| formula | symmetry | system | method | remark | result |
|---|---|---|---|---|---|
| Mn$_{2}$GeSe$_{4}$ | I$\bar{4}$2m, no. 121 | (101) surface, 10.1 Å film | DFT (r2SCAN) | not the ground state | ionization potential (IP) 5.7 eV |
| barium lanthanum palladium antimonide BaLaPd$_{2}$Sb$_{2}$ | P$\bar{3}$m1, no. 164 | - | DFT (r2SCAN) | - | unit-cell edge length a 4.607 Å; c 9.115 Å |
| CsSnF$_{2}$Br | Cm, no. 8 | - | HSE12s | - | theoretical min. direct gap 3.781 eV; harmonic average of the effective mass of holes over crystal directions 0.732 m_0 |
| BaPt$_{2}$CuGa$_{4}$ intermetallic | R$\bar{3}$m, no. 166 | neutral Pt-on-Ga antisite (Pt$_{\mathrm{Ga}}$) (10-fold site), 32-atom cell | vdW-DF2 | - | average DOS within approximately ±0.4 eV of the Fermi level 0.402 states/eV per atom |
| WIr$_{2}$Co intermetallic | Amm2, no. 38 | Ir-site In (In$_{\mathrm{Ir}}$) (site 3 of 3), 1 in 16 | DFT (PBEsol) | - | unit-cell edge length a 4.292 Å; lattice parameter b 5.423 Å; c 9.345 Å; average of the 12 shortest interatomic distances from the doping site 2.730 Å; change in cell volume per atom 1.295 % |
| Ti$_{3}$MoPt intermetallic | Cmcm, no. 63 | (001) surface, 8.8 Å film | r2SCAN+SOC | - | average DOS within approximately ±0.2 eV of the Fermi level 0.732 states/eV per atom |
| FeCo$_{3}$Pd$_{2}$ intermetallic | P3m1, no. 156 | (11$\bar{2}$0) surface, 7.8 Å film | DFT (r2SCAN) | - | average DOS within approximately ±0.2 eV of the Fermi level 0.665 states/eV per atom; spin polarization near E$_{F}$ -51.86 %; maximum atom-resolved spin moment 3.218 μ_B |
| scheelite-type CsTcO$_{4}$ | - | (001) surface, 13.9 Å film | MACE-MPA-0 (machine-learned potential) | - | surface energy γ 0.2 J m-2 |
| Cu$_{2}$ZnSiS$_{2}$Se$_{2}$ | C2, no. 5 | S-site Cl (Cl$_{\mathrm{S}}$), 25% Cl | hybrid DFT (HSE06) | - | theoretical max. energy gap near E$_{F}$ 0.934 eV; theoretical energy separation between the highest filled and lowest empty states 0.934 eV; total magnetic moment per cell 1 μ_B; maximum atom-resolved spin moment 0.260 μ_B |
| ZrCuGe | P4/nmm | Ag substituting for Cu, 1 in 8 | DFT (r2SCAN) | - | average DOS within approximately ±0.4 eV of the Fermi level 0.373 states/eV per atom |
| Mg$_{4}$La$_{2}$PdPt intermetallic | Amm2, no. 38 | - | hybrid DFT (HSE06) | - | average DOS within approximately ±0.4 eV of the Fermi level 0.454 states/eV per atom; G$_{Hill}$ 27.82 GPa; E$_{Hill}$ 72.12 GPa; highest zone-center phonon frequency of the computed cell 248.3 cm-1; mixing enthalpy with respect to Cmcm Mg$_{2}$LaPd and Cmcm Mg$_{2}$LaPt 0.646 meV/atom; ν (Hill average) 0.296 |
| Ti$_{2}$TaMo$_{3}$ intermetallic | P3m1, no. 156 | - | DFT (PBEsol) | - | average DOS within approximately ±0.4 eV of the Fermi level 1.029 states/eV per atom |
| FeCoPd$_{4}$Ni$_{10}$ intermetallic | C2/m, no. 12 | - | DFT (PBEsol) | - | net magnetization 0.7 μB per atom |
| Fe$_{4}$Pd$_{4}$Ni intermetallic | I4/mmm, no. 139 | (001) surface, 7.2 Å film | DFT (PBEsol) | - | surface energy γ 2.2 J m-2 |
| ordered Cs$_{2}$Sr$_{0.5}$Ca$_{0.5}$MgBi$_{2}$ | I$\bar{4}$2m, no. 121 | - | PET-MAD-S 1.6 (machine-learned potential) | - | G$_{Hill}$ 10.17 GPa; E$_{Hill}$ 25.06 GPa; highest zone-center phonon frequency of the computed cell 212.7 cm-1; mixing enthalpy with respect to P$\bar{4}$m2 Cs$_{2}$SrMgBi$_{2}$ and P$\bar{4}$m2 Cs$_{2}$CaMgBi$_{2}$ 0.691 meV/atom; ν (Hill average) 0.233; speed of sound (longitudinal, polycrystalline) 2.436 km s⁻¹ |
| Fe$_{2}$Co intermetallic | Fmmm, no. 69 | - | DFT (PBEsol) | - | volume per atom 11 Å³/atom |
| orthorhombic perovskite SrHfO$_{3}$ | Pnma, no. 62 | Sr-site Ba (Ba$_{\mathrm{Sr}}$), 1 in 8 | DFT (r2SCAN) | - | unit-cell edge length a 5.810 Å; lattice parameter b 8.188 Å; c 5.796 Å; average of the 8 shortest interatomic distances from the doping site 2.808 Å; change in cell volume per atom 0.974 % |
| ordered MgIn$_{0.75}$Ga$_{0.25}$ | P4/mmm, no. 123 | (110) surface, 9.1 Å film | DFT (PBEsol) | - | average DOS within approximately ±0.2 eV of the Fermi level 0.467 states/eV per atom |
| MgPd$_{9}$Zn$_{2}$ intermetallic | P4/mmm, no. 123 | Zn-site Hg (Hg$_{\mathrm{Zn}}$), 1 in 8 | DFT (PBEsol) | - | substitution energy 0.7 eV |
| ordered Bi$_{2}$Te$_{2.25}$S$_{0.75}$ | Pm, no. 6 | - | r2SCAN+D3(BJ) | - | formation enthalpy -0.3 eV atom⁻¹ |
| HfZr$_{2}$ intermetallic | Cmcm, no. 63 | - | PET-OMAD-S (machine-learned potential) | - | formation enthalpy 0.0 eV atom⁻¹ |
| BaAu$_{2}$AlSn intermetallic | P4/nmm, no. 129 | neutral Sn-on-Au antisite (Sn$_{\mathrm{Au}}$) (4-fold site), 30-atom cell, from the pure elements | vdW-DF2 | doubtful: it includes the strain energy of another functional's geometry | defect formation enthalpy ΔH$_{f}$ 1.4 eV |
| Pt$_{5}$NiCu$_{6}$ intermetallic | Immm, no. 71 | (001) surface, 5.7 Å film | hybrid DFT (HSE06) | doubtful: it includes the strain energy of another functional's geometry | surface energy γ 1.5 J m-2 |
| ordered Mg$_{0.125}$Cd$_{0.375}$Zn$_{0.5}$O | Pm, no. 6 | Cd-site Hg (Hg$_{\mathrm{Cd}}$) (site 3 of 3), 1 in 6 | DFT (LDA) | doubtful: it includes the strain energy of another functional's geometry | substitution energy 1.5 eV |